Simulation summary

Calculations on the reaction of HCl with Sn(OH)3(OSnF3) in water to give SnF3Cl and Sn(OH)4 (1 M in pure H2O, no dissociation, no explicit solvent waters) with LC-ωPBE-D3(BJ)/SMD//B3LYP-D4 (remark: checked against only a few measurements) yield a reaction Gibbs energy ΔrG at 25 °C of -45.0 kJ mol⁻¹.

With r2SCAN-D4/SMD//B3LYP-D4, we obtain for the aqueous reaction Br2 + Zn(OH)(SeH)(H2O)2 → ZnBr(OH)(H2O)2 + SeHBr (undissociated molecules at 1 mol/L in pure water, no explicit solvent) (remark: checked against only a few measurements) a reaction Gibbs energy ΔrG at 25 °C of -120.7 kJ mol⁻¹.

With r2SCAN-D4/SMD//B3LYP-D4, we obtain for HF(aq) + In(OH)2(NHInCl2(H2O))(H2O)(aq) → In(OH)2(NH2)(H2O)(aq) + InFCl2(H2O)(aq) (1 M in pure H2O, no dissociation, no explicit solvent waters) (remark: checked against only a few measurements; the continuum hydrates HF too weakly) a reaction Gibbs energy ΔrG at 25 °C of -25.6 kJ mol⁻¹.

With LC-ωPBE-D3(BJ)/SMD//B3LYP-D4, we obtain for HF(aq) + Sc(OH)2(NHScCl2(H2O))(H2O)(aq) → Sc(OH)2(NH2)(H2O)(aq) + ScFCl2(H2O)(aq) (1 M in pure H2O, no dissociation, no explicit solvent waters) (remark: checked against only a few measurements; the continuum hydrates HF too weakly) a reaction Gibbs energy ΔrG at 25 °C of -101.5 kJ mol⁻¹.